Simulation summary

Formula	Space group	Case	Method	Remark	Bader charge [e]	Shortest O-Si interatomic distance [Å]
orthorhombic disilicon dinitride oxide	Cmc2_1	(100) surface, sinoite structure, axes c < b < a, 17.8 Å slab, a cut that shares one atomic plane's atoms between the two sides, with O outermost on both sides, reconstructed in a cell of 7.33 × 7.33 Å at 97°, on one of the slab's two faces, for the outermost O atom	r2SCAN meta-GGA	may depend on the slab's thickness; the clean faces are a reconstruction, which may need heat to form; the slab may have begun to change phase, so it may depend on the thickness	-1.59	1.71